DFT results

We ran optB88-vdW//r2SCAN+rVV10 on the reaction Hf(NMe2)4 → Hf(NMe2)3* + NMe2* (Hf(NMe2)4 = tetrakis(dimethylamido)hafnium) at a full inhibitor layer of butyl(dimethylamino)dimethylsilane (bound by SiMe2(nBu)(NMe2) → SiC8H20N* + ½ H2; 2.0 per nm²) on pristine W(110) (surface cell area 1.48 nm²) (remark: not checked against measurements; a product has no bond to the surface, and might desorb) and found that its adsorbed-product state energy with respect to the isolated reactants is 0.61 eV.

When the reaction Hf(NMe2)4 → C8H23HfN4* + H* (by C-H scission; Hf(NMe2)4 = tetrakis(dimethylamido)hafnium) at a full inhibitor layer of hexafluoroacetylacetone (enol) (bound by Hhfac → C5HO2F6* + ½ H2; 2.5 per nm²) on pristine Ru(0001) (surface cell area 1.57 nm²) is calculated with r2SCAN+rVV10 (remark: not checked against measurements; a product has no bond to the surface, and might desorb; the inhibitors move aside, over an unknown barrier), the adsorbed-product state energy with respect to the isolated reactants is -1.17 eV.

We ran HSE06-D3(BJ)//r2SCAN+rVV10 with a ωB97M-V cluster correction on the reaction Cl* + H* → HCl(g) (recombinative desorption) at neighbouring atoms of two dimers in one row (Si-Cl and Ge-H) on otherwise H-covered Si(001)-2×1 (2.36 nm² cell) (remark: not checked against measurements) and found that its pre-desorption reaction energy (to adsorbed products) is 2.74 eV.

We ran optB88-vdW//rev-vdW-DF2 on the reaction Al(CH3)2* + RhF6* → Al(CH3)2F* + RhF5* on Rh(111) (remark: this method puts whole depositions too far uphill) and found that its ΔE_rxn (species adsorbed separately) is -2.51 eV.